Compound & Symmetry & Case & Method & Result \\
\hline
HfRu2Si2 & No. 139 & - & DFT-r2SCAN & crystallographic density D_x 9.47 g cm⁻³; energy relative to competing phases 81 meV per atom; E_coh per atom 6.44 eV atom⁻¹; D(E_F) 0.29 per eV per atom \\
LiAlSiO4 & P6422 & - & DFT-HSE06 & calculated smallest direct band-gap energy E_g,dir 6.60 eV \\
Sn5Te6 & No. 12 & - & DFT-r2SCAN & crystallographic density D_x 6.22 g cm⁻³; energy relative to competing phases 11 meV per atom; E_coh per atom 2.95 eV atom⁻¹; D(E_F) 0.45 per eV per atom \\
Sr3Cu2Al2O5Se2 & No. 139 & - & DFT-HSE06 & calculated smallest direct band-gap energy E_g,dir 2.43 eV; bandgap calculated with spin–orbit coupling (SOC) 2.34 eV \\
ordered Mg0.2Zn0.8S & No. 31 & - & DFT-HSE06 & calculated smallest direct band-gap energy E_g,dir 3.35 eV \\
Ir3AuBi8 & No. 148 & - & r2SCAN+rVV10 & net magnetization 0.00 μB per atom \\
NaLi10Ca4NbSi4S20 & I222 & - & DD-r2SCANH with spin-orbit coupling & calculated E_gap 3.24 eV \\
Cs2Mg2PtTiSb2O12 & No. 2 & - & DFT-r2SCAN & compression modulus 76 GPa \\
Mg2ZnTe3O12 & No. 12 & - & DFT-HSE06 & formation energy per atom -1.40 eV atom⁻¹ \\
NiHg3Pb(10-11) slab & No. 166 & slab: large & DFT-r2SCAN & DFT-r2SCAN adsorption energy of atomic hydrogen -0.08 eV; r2SCAN-calculated adsorption energy E_ads for CO -1.50 eV; atomic hydrogen adsorption energy minus CO adsorption energy from the r²SCAN meta-GGA 1.41 eV \\
MgCd2O3 & No. 164 & - & DFT-r2SCAN & net magnetization 0.00 μB per atom \\
RbBaPtAu2(010) slab & No. 63 & - & DFT-r2SCAN & γ_surf 0.12 J/m^2 \\